Hf₂V₃Fe [R-3m, No. 166], tantalum at the hafnium position, sublattice concentration 1/8 by r2SCAN meta-GGA -> N(E) within ~0.4 eV of E_F 0.885 states/eV per atom
Co₂Al₂Ge [P-3m1, No. 164] by DFT-LDA -> N(E) within ~0.4 eV of E_F 0.618 states/eV per atom
Sr₂Cu₂Zn [C2/m, No. 12], gold at the copper position, sublattice concentration 1/14 by PET-OMat-S (machine-learned potential) -> substitution energy -1.27 eV
In₆GaAlN₈ [Cm, No. 8], neutral nitrogen-site vacancy (site 4 of 8), relative to the pure elements, supercell of 32 atoms by r2SCAN meta-GGA -> formation enthalpy 2.42 eV
Mg₂Zn₈Se₂Te₃S₅ [Pm, No. 6] by DFT (PBEsol) -> ΔH_f -0.75 eV atom⁻¹
Au2Al, (001) film, about 11 Å thick, with Ag for the outermost Au by HSE06 hybrid DFT -> N(E) within ~0.2 eV of E_F 0.209 states/eV per atom
PtPd₂Ge₄(11-20) [R-3m, No. 166], d_slab = 3.9 Å by r2SCAN meta-GGA -> N(E) within ~0.2 eV of E_F 0.582 states/eV per atom
Fe₂NiGa(100) [I4/mmm, No. 139], d_slab = 3.5 Å by DFT-LDA -> net magnetic moment μ 1.36 Bohr magnetons per atom
InGa₇P₇As [Cm, No. 8], neutral phosphorus on the gallium site (site 3 of 4), 32 atoms/cell by TASK -> theoretical max. energy gap near E_F 1.101 eV, theoretical energy of the lowest unoccupied state relative to the highest occupied state 0.706 eV
zircon-type ZrSiO₄, rhodium at the silicon position, sublattice concentration 1/6 by DFT-LDA (remark: doubtful: it includes the strain energy of another functional's geometry) -> substitution energy 9.56 eV
CrB-type MnB(100), d_slab = 4.4 Å by r2SCAN meta-GGA -> mean nearest-neighbor separation 1.951 Å, film thickness t from the outermost nuclear positions 3.035 Å, shortest interatomic distance 1.708 Å
TaNi3 [Pm-3n], Cu substituting for Ni, 1 in 24 by rev-vdW-DF2 (remark: doubtful: it includes the strain energy of another functional's geometry) -> substitution energy 0.29 eV
CaSn2Te3 [Immm], (010) surface, 9.4 Å film by DFT (PBEsol) -> electron affinity χ 3.60 eV
InSiTe₃ [P-31m, No. 162], tungsten at the indium position, sublattice concentration 1/6 by rev-vdW-DF2 (remark: doubtful: the moment doesn't fit the electron count, so bands are partly filled on this k-mesh) -> total magnetic moment per cell 2.739 Bohr magnetons, largest local spin magnetic moment μ_spin 1.547 Bohr magnetons
WO2Cl2, S substituting for Cl in a sheet, 12.5% S by HISS (remark: doubtful) -> valence band maximum below the vacuum level 8.27 eV
Sc₂C [P-3m1, No. 164], germanium at the carbon position, dopant: Ge, 5.56% by HSE06 hybrid DFT -> N(E) within ~0.4 eV of E_F 0.571 states/eV per atom